Simulation summary

Calculations on intermetallic PtAg$_{2}$Cu$_{4}$ (space group #160) with PBEsol yield a B$_{0}$ of 163 GPa.
Calculations on the tungsten molybdenum chromium nitride WMo$_{2}$CrN$_{4}$ (space group #156) with PBEsol yield a B$_{0}$ of 382 GPa.
With PET-MAD-S 1.6 (machine-learned potential), we obtain for intermetallic MgGa$_{6}$Al (space group #123) a B$_{0}$ of 51 GPa.
With PET-OMat-S (machine-learned potential), we obtain for Ca4MnCu5Ni2As8 (space group I-42m) a B$_{0}$ of 74 GPa.
With PET-MAD-S 1.6 (machine-learned potential), we obtain for B$_{5}$P$_{2}$AsSb$_{2}$ (space group #1) a B$_{0}$ of 136 GPa.
With HSE06, we obtain for Cd$_{2}$Si$_{2}$SbAs$_{3}$ (space group #5) a B$_{0}$ of 64 GPa.
With MEAM (force field), we obtain for intermetallic Ti$_{5}$Co$_{7}$ (space group #164) a B$_{0}$ of 178 GPa.
Calculations on BaAg2SnS2Se2 (space group C2) with PBEsol yield a B$_{0}$ of 38 GPa.
With PET-MAD-S 1.6 (machine-learned potential), we obtain for intermetallic NbV$_{3}$Rh$_{4}$In$_{2}$ (space group #38) a B$_{0}$ of 176 GPa.
Calculations on YRh$_{2}$B$_{2}$C (space group #69) with PET-OMat-S (machine-learned potential) yield a B$_{0}$ of 192 GPa.
Calculations on Nb3V8Ru (space group R3m) with PET-MAD-S 1.6 (machine-learned potential) yield a B$_{0}$ of 157 GPa.
Calculations on intermetallic V$_{7}$Co (space group #139) with MEAM (force field) yield a B$_{0}$ of 159 GPa.
Calculations on the iridium tin sulfide IrSnS$_{4}$ (space group #12) with rVV10 yield a B$_{0}$ of 48 GPa.
Calculations on TiSn$_{2}$S$_{2}$Se$_{4}$ (space group #12) with rVV10 yield a B$_{0}$ of 36 GPa.
With PBEsol, we obtain for the barium molybdenum telluride BaMo$_{3}$Te$_{3}$ (space group #176) a B$_{0}$ of 57 GPa.
With PBEsol, we obtain for the yttrium scandium selenide Y$_{4}$ScSe$_{4}$ (space group #87) a B$_{0}$ of 75 GPa.